First-principles data

compound & symmetry & functional & result \\
\hline
orthorhombic CrF$_5$ & Pbcm, No. 57 & r2SCAN+U+rVV10 & electron DOS mass m$_{de}$ 26 m_e; CB effective density of states at 300 K 3.4e+21 cm⁻³; separation between the lowest conduction band and the next one of the same spin 0.00 eV; hole effective mass 14 m_e; density of states effective mass of holes 21 m_e; valence-band effective DOS at 300 K 2.4e+21 cm⁻³ \\
rhombohedral N & R$\bar{3}$c, No. 167 & r2SCAN+rVV10 & electron DOS mass m$_{de}$ 11 m_e; CB effective density of states at 300 K 9.6e+20 cm⁻³; E$_{CB2}$ − E$_{CB1}$ 0.08 eV; hole effective mass 8.0 m_e; density of states effective mass of holes 7.2 m_e; valence-band effective DOS at 300 K 4.9e+20 cm⁻³ \\
CsNaMoO4·2H2O & P212121 & DFT (r2SCAN) & electron DOS mass m$_{de}$ 9.0 m_e; CB effective density of states at 300 K 6.7e+20 cm⁻³; E$_{CB2}$ − E$_{CB1}$ 0.00 eV; hole effective mass 21 m_e; density of states effective mass of holes 16 m_e; valence-band effective DOS at 300 K 1.5e+21 cm⁻³ \\
monoclinic RbHI & C2/m, No. 12 & r2SCAN+rVV10 & electron DOS mass m$_{de}$ 0.89 m_e; CB effective density of states at 300 K 2.1e+19 cm⁻³; E$_{CB2}$ − E$_{CB1}$ 0.86 eV; hole effective mass 2.2 m_e; density of states effective mass of holes 2.7 m_e; valence-band effective DOS at 300 K 1.1e+20 cm⁻³ \\
CaLa2Te4 & P2/m & r2SCAN+rVV10 & electron DOS mass m$_{de}$ 0.62 m_e; CB effective density of states at 300 K 1.2e+19 cm⁻³; E$_{CB2}$ − E$_{CB1}$ 0.08 eV; hole effective mass 1.1 m_e; density of states effective mass of holes 1.7 m_e; valence-band effective DOS at 300 K 5.5e+19 cm⁻³ \\
C32H26F10N2O4 & P-1 & r2SCAN+rVV10 & electron DOS mass m$_{de}$ 14 m_e; CB effective density of states at 300 K 1.3e+21 cm⁻³; E$_{CB2}$ − E$_{CB1}$ 0.89 eV; hole effective mass 26 m_e; density of states effective mass of holes 14 m_e; valence-band effective DOS at 300 K 1.3e+21 cm⁻³ \\
K3TeCl & P21/m & r2SCAN+rVV10 & electron DOS mass m$_{de}$ 0.41 m_e; CB effective density of states at 300 K 6.5e+18 cm⁻³; E$_{CB2}$ − E$_{CB1}$ 1.27 eV; hole effective mass 1.3 m_e; density of states effective mass of holes 6.8 m_e; valence-band effective DOS at 300 K 4.5e+20 cm⁻³ \\
Ba2EuO3Br & P4/nmm & DFT (r2SCAN) & electron DOS mass m$_{de}$ 3.6 m_e; CB effective density of states at 300 K 1.7e+20 cm⁻³; separation between the lowest conduction band and the next one of the same spin 0.03 eV; energy distance to the bottom of the conduction band of opposite spin 2.39 eV; hole effective mass 3.5 m_e; density of states effective mass of holes 2.9 m_e \\
monoclinic CaLaAgTe$_3$ & P2$_1$/m, No. 11 & r2SCAN+rVV10 & electron DOS mass m$_{de}$ 0.50 m_e; CB effective density of states at 300 K 8.9e+18 cm⁻³; E$_{CB2}$ − E$_{CB1}$ 0.25 eV; hole effective mass 0.63 m_e; density of states effective mass of holes 0.78 m_e; valence-band effective DOS at 300 K 1.7e+19 cm⁻³ \\
PbBeSi2O6 & C2/c & DFT (r2SCAN) & electron DOS mass m$_{de}$ 1.3 m_e; CB effective density of states at 300 K 3.9e+19 cm⁻³; E$_{CB2}$ − E$_{CB1}$ 0.87 eV; hole effective mass 4.6 m_e; density of states effective mass of holes 6.7 m_e; valence-band effective DOS at 300 K 4.4e+20 cm⁻³ \\
Hf2ON2 & P1 & DFT (r2SCAN) & electron DOS mass m$_{de}$ 0.67 m_e; CB effective density of states at 300 K 1.4e+19 cm⁻³; E$_{CB2}$ − E$_{CB1}$ 0.60 eV; hole effective mass 2.5 m_e; density of states effective mass of holes 3.8 m_e; valence-band effective DOS at 300 K 1.9e+20 cm⁻³ \\
Tl2Ac2HfS6 & C2/m & r2SCAN+rVV10 & electron DOS mass m$_{de}$ 0.99 m_e; CB effective density of states at 300 K 2.5e+19 cm⁻³; E$_{CB2}$ − E$_{CB1}$ 0.36 eV; hole effective mass 0.58 m_e; density of states effective mass of holes 0.65 m_e; valence-band effective DOS at 300 K 1.3e+19 cm⁻³ \\
KHg2UCl6 & Fm-3m & r2SCAN+U & electron DOS mass m$_{de}$ 11 m_e; CB effective density of states at 300 K 9.3e+20 cm⁻³; separation between the lowest conduction band and the next one of the same spin 0.00 eV; energy distance to the bottom of the conduction band of opposite spin 0.48 eV; hole effective mass 4.3 m_e; density of states effective mass of holes 11 m_e \\
BaLa2ZnS5 & I4/mcm & DFT (r2SCAN) & electron DOS mass m$_{de}$ 0.60 m_e; CB effective density of states at 300 K 1.2e+19 cm⁻³; E$_{CB2}$ − E$_{CB1}$ 0.82 eV; hole effective mass 0.84 m_e; density of states effective mass of holes 1.0 m_e; valence-band effective DOS at 300 K 2.6e+19 cm⁻³ \\
orthorhombic Li$_3$Cu$_2$F$_7$ & Cmc2$_1$, No. 36 & DFT (r2SCAN) & electron DOS mass m$_{de}$ 17 m_e; CB effective density of states at 300 K 1.7e+21 cm⁻³; separation between the lowest conduction band and the next one of the same spin 0.00 eV; hole effective mass 24 m_e; density of states effective mass of holes 23 m_e; valence-band effective DOS at 300 K 2.7e+21 cm⁻³ \\
trigonal RbLiCeBr$_6$ & P$\bar{3}$1c, No. 163 & r2SCAN+rVV10 & electron DOS mass m$_{de}$ 37 m_e; CB effective density of states at 300 K 5.5e+21 cm⁻³; E$_{CB2}$ − E$_{CB1}$ 0.00 eV; hole effective mass 17 m_e; density of states effective mass of holes 22 m_e; valence-band effective DOS at 300 K 2.6e+21 cm⁻³ \\
rhombohedral CaLa$_2$BiO$_6$ & R3, No. 146 & DFT (r2SCAN) & electron DOS mass m$_{de}$ 15 m_e; CB effective density of states at 300 K 1.5e+21 cm⁻³; separation between the lowest conduction band and the next one of the same spin 3.33 eV; hole effective mass 13 m_e; density of states effective mass of holes 13 m_e; valence-band effective DOS at 300 K 1.2e+21 cm⁻³ \\
monoclinic PdPuO$_4$ & P2$_1$/c, No. 14 & DFT (r2SCAN) & electron DOS mass m$_{de}$ 7.2 m_e; CB effective density of states at 300 K 4.9e+20 cm⁻³; separation between the lowest conduction band and the next one of the same spin 0.00 eV; hole effective mass 1.7 m_e; density of states effective mass of holes 2.6 m_e; valence-band effective DOS at 300 K 1e+20 cm⁻³ \\
triclinic NaGaSn$_2$F$_8$ & P$\bar{1}$, No. 2 & DFT (r2SCAN) & electron DOS mass m$_{de}$ 1.7 m_e; CB effective density of states at 300 K 5.6e+19 cm⁻³; E$_{CB2}$ − E$_{CB1}$ 0.15 eV; hole effective mass 1.4 m_e; density of states effective mass of holes 2.6 m_e; valence-band effective DOS at 300 K 1e+20 cm⁻³ \\
CsGaSe3 & P21/c & r2SCAN+rVV10 & electron DOS mass m$_{de}$ 1.4 m_e; CB effective density of states at 300 K 4.3e+19 cm⁻³; E$_{CB2}$ − E$_{CB1}$ 0.07 eV; hole effective mass 1.6 m_e; density of states effective mass of holes 2.1 m_e; valence-band effective DOS at 300 K 7.8e+19 cm⁻³ \\
CuMnInSe3 & Cm & r2SCAN+rVV10 & electron DOS mass m$_{de}$ 0.16 m_e; CB effective density of states at 300 K 1.5e+18 cm⁻³; separation between the lowest conduction band and the next one of the same spin 0.88 eV; hole effective mass 0.92 m_e; density of states effective mass of holes 3.2 m_e; valence-band effective DOS at 300 K 1.4e+20 cm⁻³ \\
monoclinic Ac$_5$As$_2$O$_{10}$Cl & C2/m, No. 12 & DFT (r2SCAN) & electron DOS mass m$_{de}$ 0.78 m_e; CB effective density of states at 300 K 1.7e+19 cm⁻³; E$_{CB2}$ − E$_{CB1}$ 0.40 eV; hole effective mass 5.8 m_e; density of states effective mass of holes 11 m_e; valence-band effective DOS at 300 K 9.4e+20 cm⁻³ \\
triclinic Co$_3$Cr$_3$Sb$_2$O$_{16}$ & P1, No. 1 & r2SCAN+U & electron DOS mass m$_{de}$ 7.0 m_e; CB effective density of states at 300 K 4.6e+20 cm⁻³; separation between the lowest conduction band and the next one of the same spin 0.01 eV; energy distance to the bottom of the conduction band of opposite spin 0.56 eV; hole effective mass 5.2 m_e; density of states effective mass of holes 5.5 m_e \\
monoclinic Li$_2$VF$_5$ & C2/c, No. 15 & r2SCAN+U & electron DOS mass m$_{de}$ 36 m_e; CB effective density of states at 300 K 5.4e+21 cm⁻³; separation between the lowest conduction band and the next one of the same spin 1.21 eV; density of states effective mass of holes 28 m_e; valence-band effective DOS at 300 K 3.7e+21 cm⁻³; splitting between the top valence band and the next same-spin band 0.07 eV \\
C19H16FeOS & P1 & r2SCAN+rVV10 & electron DOS mass m$_{de}$ 6.4 m_e; CB effective density of states at 300 K 4e+20 cm⁻³; E$_{CB2}$ − E$_{CB1}$ 0.05 eV; density of states effective mass of holes 21 m_e; valence-band effective DOS at 300 K 2.4e+21 cm⁻³; valence-band separation E$_{v1}$ − E$_{v2}$ 0.01 eV \\
Rb8I4Br3Cl & R-3m & r2SCAN+rVV10 & electron DOS mass m$_{de}$ 0.37 m_e; CB effective density of states at 300 K 5.6e+18 cm⁻³; E$_{CB2}$ − E$_{CB1}$ 0.83 eV; hole effective mass 4.2 m_e; density of states effective mass of holes 6.4 m_e; valence-band effective DOS at 300 K 4e+20 cm⁻³ \\
hexagonal In$_2$(HPO$_3$)$_3$ & P6$_3$/m, No. 176 & DFT (r2SCAN) & electron DOS mass m$_{de}$ 0.99 m_e; CB effective density of states at 300 K 2.5e+19 cm⁻³; E$_{CB2}$ − E$_{CB1}$ 0.66 eV; hole effective mass 29 m_e; density of states effective mass of holes 34 m_e; valence-band effective DOS at 300 K 5e+21 cm⁻³ \\
tetragonal Cu$_6$ZnFe$_2$Sn$_3$S$_{12}$ & I$\bar{4}$, No. 82 & DFT (r2SCAN) & electron DOS mass m$_{de}$ 0.32 m_e; CB effective density of states at 300 K 4.5e+18 cm⁻³; separation between the lowest conduction band and the next one of the same spin 0.24 eV; hole effective mass 5.2 m_e; density of states effective mass of holes 3.9 m_e; valence-band effective DOS at 300 K 1.9e+20 cm⁻³ \\
monoclinic CsEuW$_2$O$_8$ & C2/c, No. 15 & DFT (r2SCAN) & electron DOS mass m$_{de}$ 12 m_e; CB effective density of states at 300 K 1.1e+21 cm⁻³; separation between the lowest conduction band and the next one of the same spin 0.01 eV; hole effective mass 4.6 m_e; density of states effective mass of holes 3.7 m_e; valence-band effective DOS at 300 K 1.8e+20 cm⁻³ \\
trigonal GaGeSe$_3$ & P$\bar{3}$1m, No. 162 & r2SCAN+rVV10 & electron DOS mass m$_{de}$ 0.13 m_e; CB effective density of states at 300 K 1.1e+18 cm⁻³; E$_{CB2}$ − E$_{CB1}$ 0.30 eV; hole effective mass 1.0 m_e; density of states effective mass of holes 5.1 m_e; valence-band effective DOS at 300 K 2.9e+20 cm⁻³ \\
monoclinic TlPaVO$_5$ & C2/c, No. 15 & DFT (r2SCAN) & electron DOS mass m$_{de}$ 11 m_e; CB effective density of states at 300 K 9.5e+20 cm⁻³; separation between the lowest conduction band and the next one of the same spin 0.00 eV; energy distance to the bottom of the conduction band of opposite spin 0.45 eV; hole effective mass 4.0 m_e; density of states effective mass of holes 2.2 m_e \\
tetragonal Na$_2$TlSbS$_4$ & P$\bar{4}$2$_1$c, No. 114 & r2SCAN+rVV10 & electron DOS mass m$_{de}$ 5.4 m_e; CB effective density of states at 300 K 3.2e+20 cm⁻³; E$_{CB2}$ − E$_{CB1}$ 0.00 eV; hole effective mass 1.4 m_e; density of states effective mass of holes 3.3 m_e; valence-band effective DOS at 300 K 1.5e+20 cm⁻³ \\